Simulation summary

## ZrSi2 (zirconium disilicide) (Cmcm)
r2SCAN results
Zr root mean square displacement (1D RMSD) at 0 K: 0.032 Å
Si root mean square displacement (1D RMSD) at 0 K: 0.048 Å

## strontium titanium oxide (Sr2Ti7O16) (R-3)
r2SCAN results
Ti–O nearest-neighbor distance: 1.91 Å
Sr–O nearest-neighbor distance: 2.48 Å

## Mg3V2O8 (Cmce)
r2SCAN results
thermal pressure coefficient along the a axis at 300 K: 3.4 MPa/K
b-axis thermal pressure coefficient at 300 K: 2.5 MPa/K
temperature derivative of thermal pressure in the c direction at 300 K: 2.7 MPa/K

## strontium tin telluride (SrSn4Te5) (Immm)
r2SCAN + spin-orbit coupling results
remark: The undoped crystal's own electrons and holes change the coefficient by 10 μV/K or more up to 10¹⁸ per cm³ at 600 K and up to 10¹⁹ at 900 K, and the second set's often at heavier doping and lower temperature too. Those values hang on the gap, and on giving electrons and holes the same relaxation time. r2SCAN usually makes a gap too narrow. HSE06 gives these bands a gap of 0.48 eV
intrinsic conductivity normalised by the relaxation time τ at 300 K: 0.0016 ×10¹⁸ per Ω m s
intrinsic conductivity normalised by the relaxation time τ at 600 K: 0.14 ×10¹⁸ per Ω m s
intrinsic conductivity normalised by the relaxation time τ at 900 K: 0.99 ×10¹⁸ per Ω m s

## Rb2CrF5 (Pnma), at 300 K
r2SCAN+U results
third-order anharmonic force in classically sampled thermal configurations as a percent of the harmonic force: 22
Γ_4ph as a percentage of Γ_total for heat-carrying phonons: 16
wave-like tunneling share of κ_L in percent: 29

## As2Cs2Ga2O (C2/m), temperature: 300 K
r2SCAN+rVV10 results
median mean free path of heat-carrying phonons: 26 nm
median velocity of the phonons responsible for heat conduction: 1.8 km/s
thermal-conductivity-weighted median phonon lifetime: 14 ps

## FeSb2Se4 (C2/m), temperature: 300 K
r2SCAN+rVV10 results
median mean free path of heat-carrying phonons: 9.3 nm
median velocity of the phonons responsible for heat conduction: 1.6 km/s
thermal-conductivity-weighted median phonon lifetime: 5.4 ps

## silver bismuth indium sulfide (AgBiIn4S8) (R3m)
r2SCAN results
E_form: -0.64 eV/atom